Simulation summary

Task: estimate the PET-MAD-S 1.6 (machine-learned potential) result for the (101̄0) surface plane of ZrRh₃Zn₂ (P3̄m1, #164) (3.8 Å thick).
Answer: surface energy 2.07 J/m2

Q: What does DFT (PBEsol) give for ordered In₀.₈Ga₀.₂P₀.₈As₀.₂ (Imm2, #44)?
A: The lattice constant a is 4.119 Å, the lattice constant b is 4.120 Å, the lattice constant c is 29.22 Å, the density is 4.875 g/cm³, the mean distance to the nearest neighbour is 2.508 Å and the shortest distance between two atoms is 2.414 Å.

Task: estimate the hybrid DFT (HSE06) result for Sc₅RhPd₄ (P4/mmm, #123) (remark: doubtful: it includes the strain energy of another functional's geometry).
Answer: formation energy -1.09 eV/atom

Q: What does hybrid DFT (HSE06) give for Se substituting for N (3-fold site) in CaN6 (Fddd) (2.08% Se)?
A: The calculated widest gap near the Fermi level is 2.224 eV, the calculated gap between filled and empty levels is 2.224 eV, the net spin moment of the cell is 1 μB and the largest spin moment on one atom is 0.201 μB.

Task: estimate the DFT (r2SCAN) result for BiNiF₆ (R3̄, #148) (remark: doubtful).
Answer: lattice constant a 5.289 Å

Q: What does hybrid DFT (HSE06) give for the neutral point defect Cᵢ in ordered MgRh₂Sn₀.₅Ge₀.₅ (P4/mmm, #123) (periodic cell with 32 atoms)?
A: The density of states within about 0.4 eV of the Fermi level is 0.372 states/eV per atom.

Q: What does hybrid DFT (HSE06) give for the (110) surface plane of indium antimonide-IV (Cmcm, #63) (13.0 Å thick)?
A: The calculated band gap is 0.00 eV.
In experiments on bulk InSb (cubic, F-43m), the band gap is 0.18 eV (300 K).

Task: estimate the hybrid DFT (HSE06) result for HfTa₄Ir₅ (P4/mmm, #123).
Answer: density of states within about 0.2 eV of the Fermi level 0.600 states/eV per atom

Task: estimate the hybrid DFT (HSE06) result for the (100) surface plane of Ag₇Al (I4/mmm, #139) (8.1 Å thick).
Answer: calculated band gap 0.00 eV

Task: estimate the DFT (PBEsol) result for the neutral point defect Va_Mg in MgPd₂Ga (P4/mmm, #123) (periodic cell with 32 atoms).
Answer: density of states within about 0.4 eV of the Fermi level 0.385 states/eV per atom

Task: estimate the DFT (r2SCAN) result for a film with its surfaces parallel to the (100) planes of Pt₂Pd₃Zn₂ (around 13 Å in thickness, indices relative to the ordered structure's axes, outermost Pd exchanged for Ni).
Answer: calculated band gap 0.00 eV

Task: estimate the DFT (PBEsol) result for a two-dimensional structure of ordered Sn₀.₇₅Ge₀.₂₅SSe.
Answer: ionization potential 5.90 eV

Task: estimate the vdW-DF-cx result for Ca3MgO4 (Cmmm).
Answer: formation energy -3.13 eV/atom

Q: What does DFT (PBEsol) give for ordered Cd₀.₁₂₅Hg₀.₁₂₅Zn₀.₇₅Se (P4̄2m, #111)?
A: The bulk modulus is 61 GPa.

Q: What does DFT (r2SCAN) give for the neutral point defect Oᵢ in InAl₂AsSb₂ (P1, #1) (periodic cell with 48 atoms)?
A: The largest shift of a host atom is 0.761 Å.

Q: What does hybrid DFT (HSE06) give for Pd₆CuAg₃Sb₂ (Cm, #8) (remark: doubtful: it relaxed to a cell whose proportions differ from the given one's by over 8%)?
A: The volume is 16.4 Å³/atom.

Task: estimate the hybrid DFT (HSE06) result for Ba3Au2In7 (C2/m).
Answer: density of states within about 0.4 eV of the Fermi level 0.395 states/eV per atom

Task: estimate the MS0 result for the neutral point defect Ta_Mo in a sheet of TaMoSe₄ (36-atom supercell, elemental reference states) (remark: doubtful: it includes the strain energy of another functional's geometry).
Answer: formation energy -0.69 eV

Q: What does hybrid DFT (HSE06) give for Au3Ag3In2 (Pmmm)?
A: The density of states within about 0.4 eV of the Fermi level is 0.237 states/eV per atom.

Q: What does DFT (LDA) give for the (001) surface plane of Pd₄Al (P2₁3, #198) (6.6 Å thick) (remark: doubtful: it includes the strain energy of another functional's geometry)?
A: The surface energy is 2.10 J/m2.

Q: What does DFT (r2SCAN) give for the point defect Cd_Ga (site 3 of 4) in InGa₂P₃ (P3m1, #156) (1/12 substitution)?
A: The lattice constant a is 3.974 Å, the lattice constant c is 19.53 Å, the mean distance from the doped site to its 4 nearest neighbours is 2.532 Å and the change in volume per atom is 1.216 %.

Task: estimate the r2SCAN+D3(BJ) result for NaLiH6Si4O12 (Cc) (remark: doubtful: it includes the strain energy of another functional's geometry).
Answer: formation energy -2.21 eV/atom

Q: What does DFT (r2SCAN) give for the point defect In_Ga in SrCaPdGa (C2, #5) (1/7 substitution)?
A: The density of states within about 0.4 eV of the Fermi level is 0.589 states/eV per atom.

Q: What does SCAN+rVV10 give for Ti₂CSb (R3̄m, #166)?
A: The calculated band gap is 0.00 eV.

Task: estimate the AM05 result for AuIn₂ (Fm3̄m, #225).
Answer: density of states within about 0.4 eV of the Fermi level 0.312 states/eV per atom

Task: estimate the DFT (PBEsol) result for the point defect Y_La (site 4 of 4) in Ba₃La₄O₉ (R3, #146) (1/8 substitution).
Answer: calculated widest gap near the Fermi level 2.914 eV and calculated gap between filled and empty levels 2.914 eV

Q: What does DFT (PBEsol) give for the point defect Bi_Sn in kesterite CZTSe (I4̄, #82) (1/4 substitution)?
A: The calculated gap between filled and empty levels is 0.000 eV.

Task: estimate the r2SCAN+D3(BJ) result for a sheet of Sb2STe2 (P2/m) (3 layers) (remark: doubtful: differences from other cells or methods may come from unequal k-meshes, smearings or other settings).
Answer: cleavage energy 0.30 J/m2

Q: What does r2SCAN+D4 give for the (0001) surface plane of hexagonal lanthanum bromide (20.0 Å thick)?
A: The ionization potential is 6.82 eV.

Q: What does DFT (PBEsol) give for the (101̄0) surface plane of Eu₂PBr (R3̄m, #166) (3.6 Å thick)?
A: The magnetic moment is 3.46 μB/atom.

Q: What does DFT (r2SCAN) give for Mg substituting for Ge in chalcopyrite CdGeAs2 (I-42d) (1 in 8)?
A: The substitution energy is 0.34 eV.

Q: What does DFT (PBEsol) give for Cr₃Fe₂Ir₄ (Immm, #71) (remark: not the ground state; doubtful)?
A: The Poisson's ratio (Hill average) is 0.221, the longitudinal speed of sound in a polycrystal is 5.198 km/s, the transverse speed of sound in a polycrystal is 3.109 km/s and the elastic Debye temperature is 440.8 K.